Q: What does PBE give for cubic ordered SnTe$_{0.25}$Se$_{0.75}$ in Pm$\bar{3}$m, #221 (remark: doubtful: the cell and its end members may not have kept one structure)?
A: The mixing enthalpy with respect to Fm$\bar{3}$m SnTe and Fm$\bar{3}$m SnSe is 23.69 meV per atom.

Task: estimate the PET-MAD-S 1.6 (machine-learned potential) result for cubic ordered SnTe$_{0.75}$Se$_{0.25}$ in Pm$\bar{3}$m, #221 (remark: doubtful: the cell and its end members may not have kept one structure).
Answer: mixing enthalpy with respect to Fm$\bar{3}$m SnTe and Fm$\bar{3}$m SnSe 22.71 meV per atom